Computed values

Compound  Symmetry  System  Theory  Remark  c [angstrom]
trigonal WMoSe3Te  P3m1, no. 156  substitutional I impurity at the Se site (I_{Se}) (site 6 of 6), 5.56% I substitution  rev-vdW-DF2  doubtful  26.64
rhombohedral GeS  R3m, no. 160  substitutional Sb impurity at the S site (Sb_{S}), 12.5% Sb-doped, under -3% (0001) epitaxial strain  DFT (PBE)  doubtful  11.23